| crystal | symmetry | case | theory | remark | result |
|---|---|---|---|---|---|
| Cl_Si defect in the topmost plane of the Si-terminated (111) surface of CoSi2 | - | - | RPBE on rescaled rev-vdW-DF2 geometries | the same calculation in rev-vdW-DF2 missed its lab check on pure metals; the thin clean slab is slightly more stable with its upper planes slid | Cl_Si defect formation energy with chemical potentials fixed by gas-phase HCl minus ½ H2 for Cl and the elemental solid for Si 0.64 eV; E_seg (vs. equivalent site 6.1 Å deep, negative when this site is preferred) -2.98 eV |
| reaction SO2F(g) + e⁻ → SOF⁺(g) + O⁻(g) + e⁻ | - | - | PBE0-D3(BJ)//ωB97X-D3(BJ) | not checked against measurements | minimum energy thermochemically required for the reaction at 0 K 12.28 eV |
| an isolated pair of neutral O and Cl atoms | - | lowest electronic state found, head-on collision, by centre-of-mass energy | scalar-relativistic MP2 | not checked against measurements | distance of closest approach r_0 at E = 1000 eV 0.3364 angstrom; distance of closest approach r_0 at E = 3000 eV 0.2049 angstrom |
| an extra Cd atom in organosilicate glass (SiCOH) with two methyl groups to three Si | - | charge +1, Fermi level at mid-gap, mean over cells' lowest sites | PBEsol on r2SCAN geometries | not checked against measurements; the glass is a bond-switching model | solution energy with bulk cadmium as the reference state 2.32 eV; solution energy relative to a free Cd atom 1.12 eV |
| a bilayer of WSSe (S-W-Se from the bottom) on MoSSe (Se-Mo-S from the bottom) in AbA CaC stacking | - | sites lettered from the bottom, anions in capitals, strained to a common lattice | rev-vdW-DF2 | not checked against measurements | ΔV (top vacuum − bottom vacuum) 92.7 mV; interlayer shear frequency ω_S in the rigid-layer model 18.8 1/cm; interlayer breathing mode frequency in the rigid-layer approximation 31.1 1/cm |
| amorphous In-Ga-Zn oxide (In:Ga:Zn = 10:1:1) | - | Zn atom (neighbours O at 2.05, 2.11, 2.12, 2.17 and 2.23 Å; H at 1.82 Å; nearest metal In at 2.89 Å; 1.82 Å from the defect) at interstitial H (charge -1; as H on metal; nearest metals Zn at 1.8 Å, In at 2.0 Å, In at 2.1 Å, Zn at 3.2 Å and In at 3.3 Å) | HSE06 on r2SCAN geometries | such values missed their lab check; a learned potential made the glass; usually not the lowest form at this charge | zinc-67 quadrupolar coupling C_Q 9.4 MHz; quadrupolar asymmetry 0.35 |
| amorphous HfO2 film surface with an areal OH density of 6.7/nm² | - | reaction HfI4 → HfI4* (between the inhibitors) at a full inhibitor layer of (dimethylamino)trimethylsilane (bound by SiMe3(NMe2) + H* → SiC3H9* + C2H7N; 2.5 per nm²), less one molecule per cell,, 1.19 nm² supercell | ωB97M-V//r2SCAN+rVV10 | not checked against measurements; one patch of a glass that a learned potential made | reaction energy before product desorption, relative to the separated reactants -2.46 eV |
| amorphous phase of In-Ga-Zn-O with 3:1:2 cation stoichiometry | - | O atom (bonded to 2 In and 2 Zn at 1.93 to 2.32 Å), defect-free quenched configuration #5 | r2SCAN | such values missed their lab check; a learned potential made the glass; the sign means little, as η is near 1 | ¹⁷O quadrupolar coupling constant C_Q 2.65 MHz; quadrupolar asymmetry 0.97 |
| gaseous Ca(C14H23)2(thf) (C14H23 has SMILES CC(C)c1cc(C(C)C)c(C(C)C)[cH-]1) | - | from the crystal with space group C2/c, 2 formula units per primitive cell, hypothetical packing copied from the Sr analogue | rev-vdW-DF2 | - | permanent dipole moment 5.73 D; mean Ca–O bond distance 2.449 angstrom; mean Ca–C bond distance 2.675 angstrom |
| gas-phase reaction Hf(NMe2)2(OiPr)2 → Hf(NMe2)2(OiPr) + OiPr | - | - | ωB97M(2)//PBE0-D3(BJ) | not checked against measurements | bond dissociation energy at 298 K (as an enthalpy) 511.5 kJ/mol |
| amorphous InGaZnO4 with a low mass density of 4.75 g cm⁻³ | - | H atom (of a hydroxyl; nearest O at 0.977 and 1.97 Å; its O has In at 2.08 Å (which has 4 O), In at 2.18 Å (6 O)) at interstitial H (charge -1; as a hydroxyl; nearest metals In at 2.6 Å, Zn at 2.7 Å, In at 2.7 Å, Ga at 3.0 Å and Ga at 3.1 Å) | r2SCAN | such values missed their lab check, which had only other elements; a learned potential made the glass; metals trap two of the electrons, and in HSE06 such forms are almost never as stable as charge +1 | ²H quadrupole coupling constant C_Q 0.257 MHz; quadrupolar asymmetry 0.07 |
| the reaction H2* + F* → HF* + H* on Si-terminated tetragonal MoSi2(112) | - | - | RPBE//rev-vdW-DF2 | not checked against measurements | ΔE_rxn (species adsorbed separately) 0.95 eV |
| Pt5AgP | P4/mmm | after r2SCAN structural relaxation | HSE06 | the lattice has imaginary phonons at 295 K in one or more functionals | product of bulk resistivity and electron mean free path for current along a, with constant mean free path 9.65 ×10⁻¹⁶ Ω m²; ρ₀λ product along c (constant mean free path approximation) 9.18 ×10⁻¹⁶ Ω m²; ratio λ/⟨σ⟩ of mean free path to direction-averaged conductivity (constant λ) 9.49 ×10⁻¹⁶ Ω m² |
| α-cristobalite SiO2(101) with 4.9 single silanols per nm² | - | reaction O-MoCl4* + N2H4 → O-MoCl3(NHNH2)* + HCl (co-reactant's ligand exchange; following O-H* + MoCl5 → O-MoCl4* + HCl; the grafted Mo is bonded to one O of the surface), 1.63 nm² cell | HSE06-D3(BJ)//r2SCAN+rVV10 with a ωB97M-V cluster correction | not checked against measurements | ΔE_ads before reaction (negative if bound) -1.67 eV |
| Br/Si(001)-(2×1) | - | reaction H2(g) + Br* → H* + HBr(g) (exchange with a surface group; the two bonds swap partners) at a surface Si atom, 2.36 nm² surface cell | ωB97M-V//r2SCAN+rVV10 with a CCSD(T) cluster correction | not checked against measurements | forward reaction barrier from the adsorbed state 2.18 eV; TS energy vs. separated reactants 2.14 eV; activation energy of the reverse reaction starting from the adsorbed products 1.55 eV |
| SiH3(NiPr2)(ads) on clean Cu(111) | - | molecular adsorption, coverage 1.14 nm⁻² | rev-vdW-DF2 | at best metastable, as a reacted form is lower in r2SCAN+rVV10 | d_min(Si_ads-Cu_surf) 2.40 angstrom |
| OH-terminated a-MoO3 (4.1 OH/nm²) as a model for molybdenum native oxide | - | reaction butanal → butanal* (bound by its C and its O), 1.46 nm² supercell | r2SCAN+rVV10 | one patch of a glass that a learned potential made | Bader partial charge on the reacting Mo atom in the transition-state structure 2.77 e; Bader partial charge on the reacting C atom in the transition-state structure 0.91 e |
| HO2 adsorbed on hydroxylated α-Al2O3(0001), with 15.3 bridging OH per nm² | - | coverage 0.73 per nm², intact | r2SCAN+rVV10 | - | shortest H-bond donated by the adsorbate (O–H···O, H···acceptor distance) 1.44 angstrom; largest change in O–H bond distance upon adsorption 0.080 angstrom; largest change in d(O–O) from the free to the adsorbed molecule -0.002 angstrom |
| rhodium (111) surface with adsorbed NH | - | surface cell area 1.01 nm² | RPBE//rev-vdW-DF2 | - | E_form per adsorbate (mean, 1.0 nm⁻², reference states NH3(g), H2(g)) 0.26 eV; E_form per adsorbate (mean, 4.0 nm⁻², reference states NH3(g), H2(g)) 0.38 eV; E_form per adsorbate (mean, 6.0 nm⁻², reference states NH3(g), H2(g)) 0.47 eV; E_form per adsorbate (mean, 7.9 nm⁻², reference states NH3(g), H2(g)) 0.60 eV; E_form per adsorbate (mean, 9.9 nm⁻², reference states NH3(g), H2(g)) 0.83 eV; E_form per adsorbate (mean, 13.9 nm⁻², reference states NH3(g), H2(g)) 1.31 eV |
| interstitial F in amorphous In-Ga-Zn oxide (In:Ga:Zn = 2:1:3) | - | at a site where it rests at charge -1 as a fluoride ion, with F bonded to Zn at 1.99 Å, Zn at 2.00 Å, Zn at 2.34 Å, Zn at 2.36 Å, Fermi level at the conduction band minimum, against ½F2 | r2SCAN | a learned potential made the glass; not checked against measurements; one site in one model; includes a lasting rearrangement of the glass | E_form, charge state -1 -2.81 eV |
| (0001) surface of LaF3 | - | ligand transfer F* + Si(CH3)4 → CH3* + SiF(CH3)3, which hands CH3 to a top La atom (originally bonded to 9 F), 1.33 nm² surface cell | ωB97M-V//r2SCAN+rVV10 | r2SCAN+rVV10 missed its lab check on barriers; includes a rearrangement after desorption | overall activation barrier including product desorption (maximum energy increase from any state to a subsequent one) 2.13 eV |
| bcc Mo(110) with 8.0 × 10¹⁴ atoms/cm² of randomly deposited C after a post-deposition anneal | - | averaged over 2 configurations, surface cell area 112 Å² | r2SCAN | - | mean Mo-C bond length at the interface with the substrate, added-atom bonds only 2.13 angstrom |
| wz-AlN:Mg,Ti with 4.17% Mg and 4.17% Ti as percentages of all cation sites | - | 0 GPa, Al44Mg2Ti2N48 quasirandom supercell, single configuration | r2SCAN | the same calculation in r2SCAN+rVV10 missed its lab check | electromechanical coupling coefficient k_t² 7.4 % |
| regular O atom near the a-SiO2/a-InGaZnO4 interface (model 2) | - | 5.7 Å into the amorphous SiO2 from interface 1, total charge +1, reaction: O-H → H on another O, sought towards the channel's middle | r2SCAN + harmonic transition-state theory | one path at one site in one model; may include a change elsewhere in the stack; only H's modes are counted; no tunnelling; not checked against measurements | factor by which the forward reaction is faster with hydrogen than with deuterium at 125 °C 2.8; factor by which the forward reaction is faster with hydrogen than with deuterium at 400 °C 2.0; k_H/k_D for the reverse reaction at 125 °C 3.3; k_H/k_D for the reverse reaction at 400 °C 2.2 |